Simulation summary

transition-state theory on rev-vdW-DF2//r2SCAN+rVV10 predicts that the reaction Ru(acac)2(CO)2 → Ru(acac)2(CO)* + CO (Ru(acac)2(CO)2 = bis(acetylacetonato)dicarbonylruthenium) on β-Si<sub>3</sub>N<sub>4</sub>(0001) surface terminated with 6.0 OH nm⁻² and 6.0 NH nm⁻² (lateral cell area 1.50 nm², under 10 Pa of gas) (remark: this method missed its lab check on sticking probabilities; a lower path may exist; the saddle may be that of another motion; the slab has a lower form; with estimated vibrations) has a log10(k/s⁻¹) from the adsorbed state at 250 °C of -6.6.
HSE06 on r2SCAN geometries predicts that [10-1](101) slip in SnO<sub>2</sub> [P4<sub>2</sub>/mnm] (glide plane in the 1.03 Å interlayer gap) (remark: not checked against measurements) has a γ<sub>us</sub> (normal and lateral relaxation) of 3206 mJ/m².
CCSD(T)//ωB97X-D3(BJ) gives the gas-phase ion-pair formation e⁻ + GaH3(OMe2) → GaH2(OMe2)⁺ + H⁻ + e⁻ (remark: not checked against measurements) a reaction threshold energy from thermochemistry at 0 K of 8.28 eV.
transition-state theory on rev-vdW-DF2//r2SCAN+rVV10 gives (cyclopentadienyl)tris(dimethylamido)hafnium adsorbed on a full inhibitor layer of butylphosphonic acid (bound by BuPO3H2 + OH* → PC4H10O3* + H2O; 3.3 per nm²) on amorphous HfO2 with 6.7 OH per nm² (1.19 nm² cell, gas at 10 Pa) (remark: not checked against measurements; one patch of a glass that a learned potential made; with estimated vibrations) a log10 of the equilibrium fractional coverage of the molecular (non-dissociated) precursor state at 250 °C, ignoring its reactions of -8.6.
HSE06 on r2SCAN geometries predicts that a Ga atom (bonded to 5 O; to 4 O without the defect; 3.92 Å from the defect) at an O vacancy holding two H (charge 0; as two H on metals; the missing O was bonded to 2 In and 1 Ga; nearest metals Ga at 1.7 Å, In at 2.0 Å, In at 2.4 Å, Ga at 3.3 Å and Zn at 3.8 Å) in underdense amorphous InGaZnO<sub>4</sub> of density 4.75 g/cm³ (remark: such values missed their lab check; a learned potential made the glass) has a ⁷¹Ga NMR quadrupolar coupling parameter C_Q of 10.3 MHz.
r²SCAN predicts that Cu [Fm-3m] (stretched along [111], otherwise unconstrained) (remark: past the first instability in r2SCAN) has a true tensile stress at 12.5% strain of 20.1 GPa, a true tensile stress at 15% strain of 22.0 GPa, a true tensile stress at 17.5% strain of 23.1 GPa, a true tensile stress at 18.1% strain of 23.3 GPa, a true tensile stress at 18.8% strain of 23.5 GPa and a true tensile stress at 20% strain of 23.8 GPa.
rev-vdW-DF2 gives CNH(a) → NH(a) + C(a), Mo<sub>3</sub>Si(110), Si termination a C-N bond length in the transition state (breaking bond) of 1.94 Å, a rigid-slab imaginary frequency at the first-order saddle point, given as a positive number of 528 cm-1, a total net Bader charge of the adsorbed species in the TS geometry of -2.28 e and a ΔE<sub>ZPE</sub>‡ for the forward reaction of -0.01 eV.
HSE06 ΔSCF on r2SCAN geometries gives interstitial F next to interstitial F in diamond-cubic Ge [Fd-3m] (at the measured lattice, charge 0, atom: F with 2 Ge at 1.94 to 2.15 Å and 1 F at 2.31 Å, part of the defect) (remark: such values missed their lab check, which had only other elements; one k-point can split like atoms by about 0.3 eV) a F 1s BE shift referenced to the F_i defect with charge -1 of 2.31 eV.
ωB97M-V//ωB97X-D3(BJ) predicts that the gas-phase dissociation RuH2Cl⁺ (rearranged) → RuH2⁺ (rearranged) + Cl (remark: not checked against measurements; a ground state's spin is unsure) has a dissociation energy (T = 0 K) of 2.47 eV.
PBE0-D3(BJ)/SMD//B3LYP-D4 with 12 explicit outer waters predicts that the acid dissociation equilibrium [Ru(C<sub>2</sub>H<sub>7</sub>NO)(H<sub>2</sub>O)<sub>4</sub>]³⁺ ⇌ [Ru(C<sub>2</sub>H<sub>6</sub>NO)(H<sub>2</sub>O)<sub>4</sub>]²⁺ + H⁺ in water (ligand, in any protonation state: ethanolamine) (remark: the same calculation in ωB97M-V/SMD missed its lab check; the method's mean absolute error on like measurements is 2.2 log units) has a negative base-10 logarithm of the acid dissociation constant at 25 °C of -3.0.
LDA on r2SCAN+rVV10 geometries predicts that a shorted capacitor of polar (Pca21) Hf0.5Zr0.5O2 (111) between Ru(0001) electrodes (6 cation planes thick, ordered alloy, hcp Ru strained to fit the film, abrupt single-domain model, polarization counted from cubic fluorite, with 1/2 O added and 1/2 H added for each outermost cation at its top interface, polarized toward the top interface) (remark: not checked against measurements; the film became distorted at an interface) has an electric field across the film thickness (negative when opposing the polarisation) of 3.8 MV/cm.
transition-state theory on optB88-vdW//r2SCAN+rVV10 gives the reaction [C8H17S]* + Mo(CO)6 → [C8H17S]Mo(CO)5* + CO at a full inhibitor layer of 1-octanethiol (bound by OctSH → C8H17S* + ½ H2; 5.9 per nm²), less one molecule per cell, on Mo (110), bare (lateral cell area 1.54 nm², under 10 Pa of gas) (remark: not checked against measurements; a structure isn't fully relaxed; from a constrained structure, not a true saddle; the final products' energy is unknown; the reference layer relaxed to a lower form; with estimated vibrations) a log10 of the site-normalized net reaction rate in s⁻¹ at 150 °C, with competing channels neglected of -36.5, a log10 of the site-normalized net reaction rate in s⁻¹ at 250 °C, with competing channels neglected of -30.2 and a log10 of the site-normalized net reaction rate in s⁻¹ at 350 °C, with competing channels neglected of -25.9.
transition-state theory on r2SCAN+rVV10 gives the reaction WF6 → WF6* (between the inhibitors) at a full inhibitor layer of acetylacetone (enol) (bound by Hacac → C5H7O2* + ½ H2; 3.4 per nm²), less one molecule per cell, on clean (100)-oriented TiN surface (lateral cell area 1.78 nm², under 10 Pa of gas) (remark: not checked against measurements; from a constrained structure, not a true saddle; its electronic state is in doubt; the adsorbed precursor is ionized, so this holds only at about one per cell; the top may be a constrained point on the way into the layer; with estimated vibrations) a log10(A / s⁻¹) for the reaction from the adsorbed state at 400 °C of 12.2 and a log10(k/s⁻¹) from the adsorbed state at 400 °C of 9.9.
harmonic transition-state theory on rev-vdW-DF2 predicts that MoOCl<sub>3</sub>* dissociation to MoOCl<sub>2</sub>* and Cl* on the Mo/N termination of β-Mo<sub>2</sub>N(001) (remark: this method missed its lab check on barriers; it probably has a faster way to split) has a log10(k<sub>f</sub>/s⁻¹) at 200 °C of 8.9, a log10(k<sub>f</sub>/s⁻¹) at 300 °C of 9.6, a log10(k<sub>f</sub>/s⁻¹) at 400 °C of 10.1, a log10 of the reverse reaction rate per site in s⁻¹ at unit coverages and 300 °C of 10.5 and a base-10 logarithm of the reactive sticking coefficient at 300 °C of 0.0.
PBEsol ΔSCF on r2SCAN geometries gives Y on Zr's site in HfZrO4 [Pc] (polar orthorhombic phase, Hf and Zr in alternate (001) planes, charge -1, atom: Hf with 7 O at 2.04 to 2.28 Å, 3.7 Å from the defect) (remark: such values missed their lab check, which had only other elements; the frozen core may make Hf's shifts 10 to 20% too large) a ΔE<sub>B</sub>(Hf 4f) relative to the perfect crystal of -0.23 eV.
RPBE ΔSCF on r2SCAN+rVV10 geometries predicts that a Mo atom (in F5Mo; bonded to 5 F, and to Ru of the surface) of the adsorbed product of the step MoF6 → MoF5* + F* on bare Ru(0001) (coverage 0.99 per nm²) (remark: not checked against measurements; the product may have lower forms; less sure for a transition metal in a compound) has a Mo 3d5/2 binding energy shift relative to Mo bonded to 6 F in gas-phase MoF<sub>6</sub>, with the work function of the adsorbate-free surface added of -8.19 eV.